Computed values

Task: estimate the RPBE//rev-vdW-DF2 result for CH2 on CH3/Mo(110) at a precoverage of 7.1 CH3/nm² (1.12 nm² cell) (remark: the same calculation in rev-vdW-DF2 missed its lab check on clean surfaces; the layer rearranges into a higher form than its reference, and a lower one may exist).
Answer: ΔE_form (ref. CH4(g) and H2(g)) 1.47 eV and shift in adsorption energy vs. the clean surface (positive if weaker) 0.76 eV

Q: What does optB88-vdW//rev-vdW-DF2 give for Mo(HBr)(NH2)Br2 adsorbed on Mo/N-terminated β-Mo2N(001) (remark: the same calculation in rev-vdW-DF2 missed its lab check; some starts fell apart, so it may be short-lived)?
A: The formation energy relative to Mo(s), HBr(g), NH3(g) and H2(g) is -4.69 eV.

Task: estimate the rev-vdW-DF2 result for SiH* on TiSi2(131) (C54 phase, Si/Ti termination, cell with a < b < c) (remark: this method missed its lab check).
Answer: ΔE_form (ref. SiH4(g) and H2(g)) -1.02 eV

Q: What does optB88-vdW//rev-vdW-DF2 give for the CH2CH adsorbate on Co(0001) (remark: the same calculation in rev-vdW-DF2 missed its lab check)?
A: The ΔE_form (ref. CH4(g) and H2(g)) is 1.85 eV.